Within r2SCAN ΔSCF on r2SCAN+rVV10 geometries, a Cl atom (bonded to 2 Hf of the surface; Cl-surface Hf 2.51 to 2.79 Å) of reacted Si2Cl6 (split into Cl4Si2 (on O) and 2 × Cl (on Hf)) on bare monoclinic HfO2(001) (coverage 0.95 per nm²) (remark: not checked against measurements; the surface is metastable, as it has a lower form; other products may be lower) is found to have a core-level Cl 2p3/2 binding-energy shift (relative to Cl bonded to Si in gaseous Si2Cl6) of -1.57 eV, an initial-state part of the Cl 2p3/2 shift (relative to Cl bonded to Si in gaseous Si2Cl6) of -0.17 eV and a final-state (screening) part of the Cl 2p3/2 shift (relative to Cl bonded to Si in gaseous Si2Cl6) of -1.40 eV.
Within r2SCAN ΔSCF on r2SCAN+rVV10 geometries, a Cl atom (in Cl4Ta; bonded to Ta, and to Ga of the surface; Cl-Ta 2.40 Å, Cl-surface Ga 2.36 Å; one of 2 alike) of reacted TaCl5 (split into Cl4Ta (on Ga and O) and Cl (on Ga)) on clean (010) surface of β-Ga<sub>2</sub>O<sub>3</sub> (θ = 0.73 nm⁻²) (remark: not checked against measurements; the surface is metastable, as it has a lower form; other products may be lower) is found to have a core-level Cl 2p3/2 binding-energy shift (relative to Cl bonded to Ta in gaseous TaCl5, a mean over 5 such atoms) of -0.46 eV, an initial-state part of the Cl 2p3/2 shift (relative to Cl bonded to Ta in gaseous TaCl5, a mean over 5 such atoms) of 0.58 eV and a final-state (screening) part of the Cl 2p3/2 shift (relative to Cl bonded to Ta in gaseous TaCl5, a mean over 5 such atoms) of -1.04 eV.
A Cl atom (bonded to Si) of intact adsorbed SiMe2Cl2 on Ir(111) with one fcc-bound O atom per four top-layer Ir atoms (2×2 periodicity) (θ = 0.98 nm⁻²) was studied in r2SCAN ΔSCF on r2SCAN+rVV10 geometries (remark: not checked against measurements; at best metastable, as a reacted form is lower; the hole is probably overscreened in this small cell), where its core-level Cl 2p3/2 binding-energy shift (relative to Cl bonded to Si in gaseous SiMe2Cl2, after adding the adsorbate-free surface's work function) equals -0.36 eV and its final-state (screening) part of the Cl 2p3/2 shift (relative to Cl bonded to Si in gaseous SiMe2Cl2, after adding the adsorbate-free surface's work function) equals -1.30 eV.